Ba2HgSb2 in Cmc21 / GAM (remark: doubtful: the gap is so narrow that the bands may be crossed or inverted) / calculated smallest direct gap 0.109 eV
rhombohedral TaNbC₂ in R3̄m, N_{C} defect (next to 6 Ta), N doping level: 6.25% / rev-vdW-DF2 / density of states within about 0.4 eV of the Fermi level 0.332 states/eV per atom
tetragonal CaLa₂Se₄ in I4̄2d, I_{Se} defect, sublattice concentration 1/16 / DFT-r2SCAN / calculated widest gap near the Fermi level 2.168 eV / calculated gap between filled and empty levels 0.000 eV
tetragonal Sr₄CaO₅ in I4/m, (001) surface plane, 7.6 Å thin film / r²SCAN+D3(BJ) / ionization energy 3.79 eV
tetragonal Fr₂TaOCl₅ in I4mm, (100) surface plane, 14.2 Å thin film / SOGGA / electron affinity 3.83 eV
LiCl in F-43m, neutral Cl vacancy, 54-atom cell, Cl-rich / PET-OMat-S (machine-learned potential) / formation energy 3.46 eV
trigonal Ti₂W₅C₃N₄ in P3m1 / r²SCAN+SOC / formation energy -0.55 eV/atom
tetragonal Rh₅Cu in P4/mmm, (101) surface plane, 10.4 Å thin film / SOGGA (remark: doubtful: it includes the strain energy of another functional's geometry) / surface energy 2.77 J/m2
tetragonal MnPdP in P4/nmm, (100) surface plane, 5.4 Å thin film / HSE12s (remark: doubtful: it includes the strain energy of another functional's geometry) / surface energy -0.03 J/m2
rhombohedral LaFeO₃ in R3̄c, (112̄0) surface plane, 5.4 Å thin film / DFT-r2SCAN / net magnetic moment 0.83 μB/atom
Zr2AgAl in I4/mmm, (100) surface, 4.3 Å film / mBEEF / work function 3.68 eV
CaPtAl in P-62m, (10-10) surface, 11.8 Å film / DFT-r2SCAN (remark: doubtful) / density of states within about 0.2 eV of the Fermi level 0.445 states/eV per atom